Calculations on tetragonal Au4La5Zn in P4/mmm with r²SCAN yield an elastic stiffness C11 of 94.2 GPa, an elastic stiffness C12 of 54.1 GPa, an elastic stiffness C13 of 50.9 GPa, an elastic stiffness C33 of 90.9 GPa, an elastic stiffness C44 of 21.0 GPa and an elastic stiffness C66 of 24.5 GPa.
Calculations on Y2ZnS4 in Fd-3m with r²SCAN yield an elastic stiffness C11 of 107 GPa, an elastic stiffness C12 of 54.1 GPa and an elastic stiffness C44 of 36.4 GPa.
Calculations on monoclinic C6H8CdN10S2 in P21/c with r²SCAN+rVV10 yield an elastic stiffness C11 of 38.2 GPa, an elastic stiffness C12 of 14.0 GPa, an elastic stiffness C13 of 17.5 GPa, an elastic stiffness C22 of 39.1 GPa, an elastic stiffness C23 of 9.8 GPa and an elastic stiffness C33 of 19.9 GPa.
With r²SCAN+rVV10, we obtain for monoclinic AsBa2BiZn in P21/m an elastic stiffness C46 of -2.6 GPa.
Calculations on monoclinic C4Ca3Ru in C2/m with r²SCAN yield an elastic stiffness C44 of 37.2 GPa, an elastic stiffness C55 of 53.9 GPa, an elastic stiffness C66 of 19.0 GPa, an elastic stiffness C15 of -47.7 GPa, an elastic stiffness C25 of 9.7 GPa and an elastic stiffness C35 of 17.7 GPa.
With r²SCAN+rVV10, we obtain for triclinic C18H20N2NiO4 in P-1 an elastic stiffness C44 of 5.0 GPa, an elastic stiffness C55 of 7.4 GPa, an elastic stiffness C66 of 8.5 GPa, an elastic stiffness C14 of -0.9 GPa, an elastic stiffness C15 of 2.0 GPa and an elastic stiffness C16 of 7.2 GPa.
With r²SCAN, we obtain for Cu2NiAsS4 in I-42m an elastic stiffness C11 of 114 GPa, an elastic stiffness C12 of 64.1 GPa, an elastic stiffness C13 of 62.5 GPa, an elastic stiffness C33 of 97.5 GPa, an elastic stiffness C44 of 31.0 GPa and an elastic stiffness C66 of 38.9 GPa.
With r²SCAN+rVV10, we obtain for C9H16ClCuNO8 in P-1 an elastic stiffness C45 of 0.6 GPa, an elastic stiffness C46 of 0.0 GPa and an elastic stiffness C56 of -0.7 GPa.
With r²SCAN, we obtain for monoclinic Ba2BiLaO6 in C2/m an elastic stiffness C44 of 43.8 GPa, an elastic stiffness C55 of 60.4 GPa, an elastic stiffness C66 of 28.8 GPa, an elastic stiffness C15 of 7.2 GPa, an elastic stiffness C25 of -14.5 GPa and an elastic stiffness C35 of -11.8 GPa.
With r²SCAN+rVV10, we obtain for triclinic C22H16CoN14S2 in P-1 an elastic stiffness C45 of -0.7 GPa, an elastic stiffness C46 of -3.7 GPa and an elastic stiffness C56 of -1.4 GPa.
With r²SCAN, we obtain for tetragonal Au2SnZn2 in I4/mmm an elastic stiffness C11 of 97.3 GPa, an elastic stiffness C12 of 91.9 GPa, an elastic stiffness C13 of 74.5 GPa, an elastic stiffness C33 of 190 GPa, an elastic stiffness C44 of 25.1 GPa and an elastic stiffness C66 of 27.6 GPa.
Calculations on triclinic Mn6O23Sr12 in P-1 with r²SCAN+U yield an elastic stiffness C44 of 78.0 GPa, an elastic stiffness C55 of 80.0 GPa, an elastic stiffness C66 of 74.8 GPa, an elastic stiffness C14 of 4.9 GPa, an elastic stiffness C15 of -7.0 GPa and an elastic stiffness C16 of 4.9 GPa.
Calculations on monoclinic CoNiP2S6 in C2 with r²SCAN+rVV10 yield an elastic stiffness C46 of -1.9 GPa.
Calculations on Sm2Ru5Ga9 in I4/mmm with r²SCAN yield an elastic stiffness C11 of 242 GPa, an elastic stiffness C12 of 107 GPa, an elastic stiffness C13 of 98.8 GPa, an elastic stiffness C33 of 250 GPa, an elastic stiffness C44 of 94.2 GPa and an elastic stiffness C66 of 99.9 GPa.
Calculations on tetragonal ordered VFe2Ge0.5Si0.5 in P4/mmm with r²SCAN yield an elastic stiffness C11 of 357 GPa, an elastic stiffness C12 of 78.8 GPa, an elastic stiffness C13 of 143 GPa, an elastic stiffness C33 of 299 GPa, an elastic stiffness C44 of 143 GPa and an elastic stiffness C66 of 101 GPa.
With r²SCAN, we obtain for TiTaMn2 in Fm-3m an elastic stiffness C11 of 382 GPa, an elastic stiffness C12 of 114 GPa and an elastic stiffness C44 of 62.2 GPa.